Simulation summary

Task: estimate the PBEsol on HSE06 geometries result for the phosphorus–hydrogen complex (P<sub>C</sub>–H<sub>i</sub>) in 4H-SiC in P6<sub>3</sub>mc, hexagonal (4H polytype, charge +1, spin 1/2, on the hexagonal site of C, about Cs symmetry) (remark: this charge is never the stable one).
Answer: net unpaired spin on all carbon atoms combined 0.27 electrons, net unpaired spin on all hydrogen atoms combined 0.32 electrons, net unpaired spin on all phosphorus atoms combined 0.11 electrons and net unpaired spin on all silicon atoms combined 0.30 electrons